DFT results

compound & symmetry & case & theory & remark & result \\
\hline
Bi1 Ge1 La4 Te2 & P2/m, no. 10 & Sb$_\text{Bi}$ defect, 1 in 4 & r2SCAN+SOC & doubtful: it includes the strain energy of another functional's geometry & energy of substitution -0.60 eV \\
Ge7 Si5 & Pm, no. 6 & neutral Si$_\text{Ge}$ defect (site 5 of 7), 24-atom cell & hybrid DFT (HSE06) & - & theoretical largest gap near E$_F$ 1.064 eV; theoretical E$_{gap}$ (HOMO-LUMO) 1.064 eV \\